First-principles data

orthorhombic ordered Sc<sub>0.875</sub>In<sub>0.125</sub>N in Cmmm, #65 | DFT (PBEsol) | m<sub>h</sub>* (harmonic average over directions): 0.378 m0 | Voigt–Reuss–Hill shear modulus: 151.0 GPa | E<sub>Hill</sub>: 364.9 GPa | VRH Poisson's ratio: 0.208 | longitudinal sound speed in the polycrystalline material: 9.086 km/s
rhombohedral ZnInAsSe in R3m, #160 | DFT (r2SCAN) | m<sub>h</sub>* (harmonic average over directions): 0.132 m0
rhombohedral Pb<sub>2</sub>SBr<sub>2</sub> in R-3m, #166 | GLLB-SC | m<sub>h</sub>* (harmonic average over directions): 0.531 m0
ZnCd2C3N6 in C2/m | DFT (r2SCAN) (remark: doubtful) | m<sub>h</sub>* (harmonic average over directions): 0.874 m0
monoclinic Pb<sub>6</sub>S<sub>5</sub>Te in C2/m, #12 | DFT (PBEsol) (remark: doubtful: the gap is so narrow that the bands may be inverted) | m<sub>h</sub>* (harmonic average over directions): 0.108 m0
Al4P3As in R3m | OFR2 | m<sub>h</sub>* (harmonic average over directions): 0.361 m0
orthorhombic NaAg<sub>2</sub>Cl<sub>3</sub> in Immm, #71 | GAM | m<sub>h</sub>* (harmonic average over directions): 1.581 m0
Rb3K3Te2F2 in Fmmm | DFT (PBEsol) | m<sub>h</sub>* (harmonic average over directions): 0.593 m0 | Voigt–Reuss–Hill shear modulus: 13.67 GPa | E<sub>Hill</sub>: 33.76 GPa | highest zone-center phonon frequency of the computed cell: 232.5 cm⁻¹ | ΔE<sub>mix</sub> vs. Pm-3m Rb<sub>3</sub>TeF and Pm-3m K<sub>3</sub>TeF: 7.183 meV per atom | VRH Poisson's ratio: 0.235
trigonal YTlGeI<sub>6</sub> in P312, #149 | DFT (r2SCAN) | m<sub>h</sub>* (harmonic average over directions): 2.179 m0
Cs2LiAlCl6 in Fm-3m | DFT (LDA) (remark: doubtful) | m<sub>h</sub>* (harmonic average over directions): 1.491 m0
orthorhombic ordered Cs<sub>2</sub>MgSn<sub>0.5</sub>Si<sub>0.5</sub> in Amm2, #38 | SCAN | m<sub>h</sub>* (harmonic average over directions): 0.923 m0
trigonal ScGeTe<sub>3</sub> in P-31m, #162 | r2SCAN+D3(BJ) | m<sub>h</sub>* (harmonic average over directions): 0.272 m0
tetragonal Rb<sub>5</sub>AgSOTe in P4mm, #99 | DFT (PBEsol) (remark: doubtful) | m<sub>h</sub>* (harmonic average over directions): 2.516 m0
ZnCd3Sb8 in P1 | DFT (r2SCAN) | m<sub>h</sub>* (harmonic average over directions): 0.384 m0 | highest zone-center phonon frequency of the computed cell: 190.9 cm⁻¹ | ΔE<sub>mix</sub> vs. Pna21 ZnSb<sub>2</sub> and Pna21 CdSb<sub>2</sub>: 5.536 meV per atom
trigonal Zn<sub>6</sub>SeTe<sub>5</sub> in P3m1, #156 | DFT (LDA) | m<sub>h</sub>* (harmonic average over directions): 0.222 m0
trigonal ordered Cs<sub>0.5</sub>Rb<sub>0.5</sub>AgTe in P-3m1, #164 | MS-PBEl | m<sub>h</sub>* (harmonic average over directions): 0.142 m0